Simulation summary

LAK on r2SCAN geometries run on InGaZnO₄ in a low-density amorphous state at 5.24 g/cm³, O atom (bonded to 2 In and 2 Zn; 2.73 Å from the defect) at an O vacancy holding one H (charge -1; as H on metal; the missing O was bonded to 1 In, 1 Ga and 1 Zn; nearest metals Ga at 1.5 Å, Zn at 1.7 Å, In at 2.3 Å, Zn at 3.0 Å and Zn at 3.3 Å) (remark: such values missed their lab check; a learned potential made the glass; it may ionize in a larger cell; metals trap two of the electrons, and in HSE06 such forms are almost never as stable as charge +1; the sign means little, as η is near 1) finished: quadrupole coupling C_Q of ¹⁷O = -1.89 MHz
r2SCAN run on amorphous mixed oxide of indium, gallium and zinc in the atomic proportions 2:1:3, O atom (bonded to 3 In and 1 Ga; to 3 In without the defect; 3.70 Å from the defect) at interstitial H (charge -1; as a hydroxyl; nearest metals Zn at 2.5 Å, Zn at 2.5 Å, In at 2.7 Å, Ga at 2.7 Å and Zn at 3.2 Å) (remark: such values missed their lab check; a learned potential made the glass; it may ionize in a larger cell; metals trap two of the electrons, and in HSE06 such forms are almost never as stable as charge +1) finished: quadrupole coupling C_Q of ¹⁷O = -2.01 MHz, field-gradient asymmetry η = 0.69